Cu4HfTe4 [P-43m]
functional: r²SCAN
density: 7.04 g/cm³
energy above competing phases: 54 meV/atom
cohesive energy: 3.80 eV/atom

Ca<sub>2</sub>Pt<sub>4</sub>AlSi<sub>3</sub> [P-4m2]
functional: r²SCAN
volume: 17.6 Å³/atom

cubic BaNbO<sub>3</sub>, (211) face
functional: r²SCAN
work function: 2.53 eV

bcc Fe [Im-3m]
functional: r²SCAN
density: 7.90 g/cm³
energy above competing phases: 0 meV/atom
cohesive energy: 4.66 eV/atom
states at Fermi level: 0.73 per eV per atom
measured: density = 7897 kg/m³ (293 K, pure), cohesive energy = 4.31 eV per atom (sublimation energy)

TaFeP [Pnma]
functional: r²SCAN
formation energy: -0.73 eV/atom

Cu<sub>3</sub>AuGa<sub>4</sub>Te<sub>8</sub> [P1]
functional: r2SCAN+rVV10
formation energy: -0.29 eV/atom

V20BeSi4C7 [Cmm2], (201) surface
functional: r²SCAN
surface energy: 3.00 J/m2

CaCu5-type YFe5 [P6/mmm], (21-31) surface
functional: r²SCAN
surface energy: 2.07 J/m2